MnKPO₃F₃ [P2₁/c, monoclinic] by r²SCAN+U => rms displacement u_rms of F along [100] at T = 298 K 0.132 Å, u_rms(F) along b at 298 K 0.117 Å, square root of the c-axis mean-square displacement (MSD) of F at 298 K 0.118 Å
Sr2MnTiO6 [P4/mmm] by r²SCAN+U => square root of the c-axis mean-square displacement (MSD) of Sr at 298 K 0.075 Å, Sr RMS displacement ⊥ c at 298 K 0.074 Å, square root of the c-axis mean-square displacement (MSD) of Mn at 298 K 0.056 Å, Mn RMS displacement ⊥ c at 298 K 0.048 Å, square root of the c-axis mean-square displacement (MSD) of Ti at 298 K 0.053 Å, Ti RMS displacement ⊥ c at 298 K 0.058 Å